Si3GeSn2 (space group #119), (001) plane strained biaxially by +1% / DFT-r2SCAN / strain along the (001) plane normal -0.796 %
NiLa3O (space group Pm-3m) / PBEsol+SOC / average DOS within approximately ±0.2 eV of the Fermi level 1.313 states/eV per atom
Mg3V2O8 (space group Cmce), +1% biaxial strain in the (001) plane, other dimensions held / DFT-r2SCAN / average nearest-neighbor distance 1.793 Å / minimum first-shell distance around V 1.696 Å / first-shell V bond distance (max.) 1.797 Å
LaZnAs (space group Cmcm) / PET-OMat-S (machine-learned potential) / volume per atom 22.8 Å³ per atom
Sc6Ga2N (space group #225), (001) plane strained biaxially by +1% / DFT-PBEsol / average DOS within approximately ±0.2 eV of the Fermi level 0.836 states/eV per atom / E_strain 1.930 meV per atom / avg. in-plane stress (+ = tension) 1.571 GPa
SrCaAl (space group #129), in the unit cell of SrCaZn / r2SCAN+D3(BJ) / average DOS within approximately ±0.2 eV of the Fermi level 0.960 states/eV per atom
BaSrCa2O4 (space group #65) / DFT-PBEsol / mean high-frequency relative permittivity 4.025 / long-wavelength index of refraction (isotropic average) 2.006
Mg2SnGeO6 (space group #12) / DFT-HSE06 / computed min. direct gap 4.217 eV
Ge2Si (space group #140) / DFT-HSE06 / lowest zone-center optical phonon frequency (negative if imaginary) -75.75 cm^-1
TeSe2 (space group R-3m) / vdW-DF-C09 / volume per atom 27.6 Å³ per atom
VFeCoGa (space group #216) / optB88-vdW+SOC / computed band gap 0.00 eV
ZnGeSe3 (space group #148) / optB86b-vdW / average DOS within approximately ±0.4 eV of the Fermi level 0.234 states/eV per atom
1T-HfS2 / r2SCAN+rVV10 / volume per atom 22.4 Å³ per atom
rutile SnO2 (space group #136), uniaxial strain ∥ [110]: -0.8% / DFT-HSE06 / lowest zone-center optical phonon frequency (negative if imaginary) 125.3 cm^-1
MnCuPtAu (space group #47), in the unit cell of MnIrPtAu / OFR2 / net spin moment 0.00 μ_B/atom
Mg2AgInSe4 (space group #121), under 4 GPa / r2SCAN0 / computed band gap 3.33 eV
Ca2Mn3AgGe4 (space group #21) / DFT (LDA) / average DOS within approximately ±0.4 eV of the Fermi level 0.666 states/eV per atom / spin polarization around the Fermi energy -24.53 % / max. atomic spin moment m_s 3.890 Bohr magnetons
TiNb5 (space group #12) / RPA@r2SCAN / formation energy from the elements 0.02 eV per atom
V2TaSn (space group #63), (001) plane strained biaxially by -2.25% / DFT-HSE06 / volume per atom 15.7 Å³ per atom
Ti2Pt2AlSb (space group #122) / DFT (LDA) (remark: doubtful) / hole effective mass (harmonic mean over directions) 1.248 m₀
SrLaSbS (space group #160), in the unit cell of SrLaAsS / DFT-r2SCAN / computed min. direct gap 0.644 eV
ScTiAl6 (space group #225) / PET-OMAD-S (machine-learned potential) / volume per atom 16.1 Å³ per atom
Ti2TaW3 (space group P3m1) / DFT-PBEsol / bulk resistivity at room temperature 18.2 uOhm cm
Ru3CuSi2 (space group #123) / PET-MAD-S 1.6 (machine-learned potential) / stiffness matrix element C44 115.3 GPa / Poisson's ratio (Hill) 0.291 / polycrystalline longitudinal sound velocity 6.205 km/s / transverse elastic wave velocity in the polycrystal 3.368 km/s / Debye temperature from elastic wave velocities 481.9 K
La2PbTiO6 (space group #148) / rSCAN / hole effective mass (harmonic mean over directions) 0.835 m₀
MgAgCu2 (space group #119) / LDA+SOC (remark: doubtful: it includes the strain energy of another functional's geometry) / formation energy from the elements -0.04 eV per atom
RbBiSeTe (space group #160) / DFT (LDA) / volume per atom 33.0 Å³ per atom
Ti4AuC2S (space group #187) / MACE-MPA-0 (machine-learned potential) / stiffness matrix element C44 46.62 GPa / Poisson's ratio (Hill) 0.295 / polycrystalline longitudinal sound velocity 5.726 km/s / transverse elastic wave velocity in the polycrystal 3.085 km/s / Debye temperature from elastic wave velocities 432.6 K
Ba2YAg5S6 (space group #12) / PET-MAD-S 1.6 (machine-learned potential) / formation energy from the elements -1.28 eV per atom
Cd3Hg2Te5 (space group #160) / DFT-HSE06 / formation energy from the elements -0.47 eV per atom
In3BN4 (space group #215) / DFT-HSE06 / bulk modulus B 183 GPa
In2BP3 (space group #119) / AM05 (remark: doubtful) / effective mass of electrons 0.29 m₀